SnHfSiGeO7 (P1), -2.4% strain applied along the [001] axis; AK13; average ε∞: 3.712; n_avg (long-wavelength limit, mean over directions): 1.927
Rb2TeBr6 (I4/m); r²SCAN+D3(BJ)-ATM; average ε∞: 3.735; n_avg (long-wavelength limit, mean over directions): 1.933; extraordinary minus ordinary refractive index: -0.008
InGaAl4P2As4 (Cm), +1% biaxial strain parallel to (100); r²SCAN+D3(BJ)-ATM; average ε∞: 8.843; n_avg (long-wavelength limit, mean over directions): 2.974
GaAlSe3 (Cc); PBEsol; average ε∞: 7.183; n_avg (long-wavelength limit, mean over directions): 2.680
Ba4P2O (Cmce), +0.5% biaxial strain parallel to (001); r²SCAN (remark: doubtful); average ε∞: 6.976; n_avg (long-wavelength limit, mean over directions): 2.641
CaSe3 (Pc); r²SCAN (remark: doubtful); average ε∞: 9.194; n_avg (long-wavelength limit, mean over directions): 3.032
LuGaAl2O6 (R3m); N12; average ε∞: 3.657; n_avg (long-wavelength limit, mean over directions): 1.912; extraordinary minus ordinary refractive index: -0.043
TiSe2I2 (C2/m); GAM (remark: doubtful); average ε∞: 9.085; n_avg (long-wavelength limit, mean over directions): 3.014